Simulation summary

[r²SCAN+rVV10//rev-vdW-DF2] reaction O2* → 2 O* on Ru(0001) precovered with 1.3 chd per nm², 1.59 nm² cell, chd: 1,3-cyclohexadiene (remark: the same calculation in rev-vdW-DF2 missed its lab check on clean surfaces' barriers; an adsorbed state may be short-lived; the search may have missed a lower arrangement of the layer; the saddle is mainly another motion than the bond's breaking): forward barrier E_a,fwd, referenced to the adsorbed reactant = 0.01 eV
[rev-vdW-DF2] reaction Ti(N(CH3)2)3(Cp)* → Ti(N(CH3)2)2(Cp)* + N(CH3)2* on Al-terminated γ-TiAl(110) (remark: this method missed its lab check): forward barrier E_a,fwd, referenced to the adsorbed reactant = 0.69 eV, E_TS − E(gas-phase reactant) = -0.36 eV
[RPBE//rev-vdW-DF2] elementary step RhCl(CO)2* → Rh(CO)2* + Cl* on NH-covered Rh(111) with 4.0 preadsorbed NH per nm², supercell area of 1.01 nm²: forward barrier E_a,fwd, referenced to the adsorbed reactant = 0.41 eV, E_TS − E(gas-phase reactant) = -1.30 eV, ΔE_TS relative to the clean surface (gas-phase reference for both) = 0.43 eV
[optB88-vdW//rev-vdW-DF2] the reaction ScCl* → Sc* + Cl* on Al/Sc-terminated Al3Sc(111) precovered with 12.1 N per nm², 1.16 nm² cell (remark: the same calculation in rev-vdW-DF2 missed its lab check on clean surfaces' barriers; the surface itself rearranges; the layer has a lower arrangement that the search missed; the barrier may be too high, as the path starts above the reactants' lowest state; the layer rearranges into a higher form than its reference, and a lower one may exist; may include a further rebuilding of the surface): forward barrier E_a,fwd, referenced to the adsorbed reactant = 1.38 eV
[r²SCAN+rVV10//rev-vdW-DF2] Al(CH3)Cl2(a) → Al(CH3)Cl(a) + Cl(a) on the Al-terminated (100) face of RuAl (remark: the same calculation in rev-vdW-DF2 missed its lab check): forward barrier E_a,fwd, referenced to the adsorbed reactant = 0.66 eV, E_TS − E(gas-phase reactant) = -1.65 eV
[rev-vdW-DF2] dissociation of adsorbed CH2NCH into adsorbed CH2N and adsorbed CH on the Ru/Si-terminated (110) surface of CsCl-type RuSi (remark: this method missed its lab check): forward barrier E_a,fwd, referenced to the adsorbed reactant = 0.99 eV
[rev-vdW-DF2] the reaction CH3O* → HCHO* + H* on Al/Co-terminated CoAl(110) (remark: this method missed its lab check): forward barrier E_a,fwd, referenced to the adsorbed reactant = 0.79 eV
[r²SCAN+rVV10//rev-vdW-DF2] reaction Mo((CH3)3CN)2(N(CH3)2)2(NH)* → Mo((CH3)3CN)2(N(CH3)2)2* + NH* on Mo/N-terminated β-Mo2N(001) (remark: the same calculation in rev-vdW-DF2 missed its lab check): forward barrier E_a,fwd, referenced to the adsorbed reactant = 0.73 eV
[optB88-vdW//rev-vdW-DF2] decomposition of surface-bound SiHCl2 to surface-bound SiCl2 and hydrogen adatom on Mo(110) (remark: the same calculation in rev-vdW-DF2 missed its lab check; further bonds break past the saddle): forward barrier E_a,fwd, referenced to the adsorbed reactant = 0.14 eV
[rev-vdW-DF2] fragmentation of surface-bound SiH2OH into surface-bound SiH2 and OH on the silicon-terminated (10-11) face of MoSi2 in its hexagonal form (remark: this method missed its lab check; the surface itself rearranges): forward barrier E_a,fwd, referenced to the adsorbed reactant = 0.18 eV
[optB88-vdW//rev-vdW-DF2] the reaction Cu(dmap)2* → Cu(CH3N(CH3)CH2C(CH3)O)(dmap)* + H* on Al-terminated θ-CuAl2(001) precovered with 15.9 Al per nm², 1.83 nm² cell, dmap: 1-dimethylamino-2-propoxide (remark: the same calculation in rev-vdW-DF2 missed its lab check on clean surfaces' barriers; an adsorbed state may be short-lived): forward barrier E_a,fwd, referenced to the adsorbed reactant = 1.50 eV
[optB88-vdW//rev-vdW-DF2] COH_ads → OH_ads + C_ads on TiSi2(131) (C54 structure, Si/Ti termination, a < b < c) (remark: the same calculation in rev-vdW-DF2 missed its lab check; the surface itself rearranges): forward barrier E_a,fwd, referenced to the adsorbed reactant = 0.23 eV